Simulation summary

[r2SCAN] titanium silicon carbide [P6₃/mmc], gallium diffusion by exchange with a vacancy, substituting for Si, as a complex with a vacant Si site: net Bader charge of the Ga atom in the transition state = -0.96 e, m_Ga at the TS = 0 μ_B, saddle-point relaxation volume = 4.3 Å³, closest Ga-Si contact in the saddle-point configuration = 2.45 Å, closest Ga-Ti contact in the saddle-point configuration = 2.52 Å
[harmonic transition-state theory on r2SCAN+rVV10//rev-vdW-DF2] the reaction AlCpCl2* → AlCl2* + (Cp)* on Al/Co-terminated CoAl(110) (remark: the same calculation in rev-vdW-DF2 missed its lab check on barriers; an adsorbate's ring lies on the surface, and has nearly left its metal; the energy of spin polarization is rev-vdW-DF2's; the slab's lower magnetic state isn't used): log10 k_fwd (s⁻¹) at 200 °C = 5.8, log10 k_fwd (s⁻¹) at 300 °C = 7.2, log10 k_fwd (s⁻¹) at 400 °C = 8.2
[r2SCAN on r2SCAN+rVV10 geometries] amorphous Al₂O₃ with 7.2 OH groups/nm², Si atom (bonded to 2 H and 2 N) of intact adsorbed SiH2(NEt2)2, adsorption density 0.45 nm⁻² (remark: one small patch, and a learned potential made the glass; the surface is metastable, as it has a lower form): Si Bader charge (ground state) = 2.85 e, Bader charge of Si with the core hole (hole charge included) = 2.37 e, Bader electrons gained by the adsorbate upon core-hole creation (overestimates the charge transfer) = 0.13
[r2SCAN] HfSi2 [Cmcm], free-standing 0.82 nm diameter [001] nanowire, 12 atoms per repeat, as Hf4Si8: fraction of bulk bonds broken in the ideal cut (bond cutoff 3.23 Å) = 31 %, undercoordinated atom fraction (as cut, before relaxation) = 92 %